First-principles data

With ωB97M-V//ωB97X-D3(BJ), we obtain for gaseous Fe(CO)2(NO) (name: dicarbonyl(nitrosyl)iron) (remark: a ground state's spin is unsure; spin-contaminated) a C 2p character of the excess-electron orbital in the relaxed anion of 38 %, a Fe 3d character of the excess-electron orbital in the relaxed anion of 24 %, an O 2p character of the excess-electron orbital in the relaxed anion of 22 %, a N 2p character of the excess-electron orbital in the relaxed anion of 9 %, an added-electron orbital character not attributable to occupied free-atom shells (geometry-optimized anion) of 6 % and a r_rms (added-electron orbital, anion at its optimized geometry) of 2.0 Å. With ωB97M-V//ωB97X-D3(BJ), we obtain for gaseous Co(CO)(NO)(py) (name: carbonyl(nitrosyl)(pyridine)cobalt) (remark: spin-contaminated) a C 2p character of the excess-electron orbital in the relaxed anion of 68 %, a N 2p character of the excess-electron orbital in the relaxed anion of 22 %, a Co 3d character of the excess-electron orbital in the relaxed anion of 5 %, an added-electron orbital character not attributable to occupied free-atom shells (geometry-optimized anion) of 4 % and a r_rms (added-electron orbital, anion at its optimized geometry) of 2.1 Å.